Computed values

mTASK run on ordered Zr0.75Ti0.25Se2 in #8 finished: calculated band gap = 1.15 eV
PET-OMat-S (machine-learned potential) run on tungsten diarsenide (WAs2) in #12, +1.2% biaxial strain in the (010) plane (remark: without LO-TO splitting) finished: highest Γ-point phonon frequency = 283 cm-1
SevenNet-0 (machine-learned potential) run on MnNiO2 in Cmmm, at 8 GPa (remark: without LO-TO splitting) finished: highest Γ-point phonon frequency = 431 cm-1
PET-OMat-S (machine-learned potential) run on Ti4AgC2Sb in #187 finished: mean atomic volume = 14.7 Å^3/atom
LAK run on AuNi5Sn2 in #139 (remark: doubtful: the average over energy may be far from the value at the Fermi level itself, and can even change the other way) finished: density of states within about 0.2 eV of the Fermi energy = 0.550 states/eV per atom
HSE06 run on thortveitite-type scandium pyrogermanate, +3% biaxial strain in the (100) plane finished: calculated minimum direct energy gap = 6.104 eV
HSE06 run on SrLaLiSSe2 in #63 finished: calculated band gap = 2.58 eV
r²SCAN run on Ti3NbGa2N2 in #156 (remark: without LO-TO splitting) finished: highest Γ-point phonon frequency = 591 cm-1
HSE06 run on Rh7Ga in Fm-3m, +0.8% uniaxial strain along [001] finished: mean atomic volume = 13.6 Å^3/atom
HSE06 run on scandium(III) selenide (Sc2Se3) in #62 finished: calculated band gap = 0.56 eV [experiment: Sc2Se3 (Fddd): band gap 2.13 eV]
rVV10 run on SnZnSe2 in #186 finished: electron effective mass = 0.19 m0
ωB97X run on Ga2AlPAs2 in #156 finished: calculated minimum direct energy gap = 6.394 eV
optB88-vdW run on Ca2Cd3Se4Te in Cm (remark: doubtful: the cell and its end members may not have kept one structure) finished: excess enthalpy over a mechanical mixture of I4/m Ca5Se4Te and I4/m Cd5Se4Te = 9.267 meV per atom
HISS run on AlB5Sb5As in #6 finished: calculated band gap = 1.39 eV
PBEsol run on ordered Sn0.5Si0.5HfO4 in #12 finished: ε(0) = 22.3
LDA run on ordered Mg2NBr0.5I0.5 in #166 finished: E_f = -1.02 eV per atom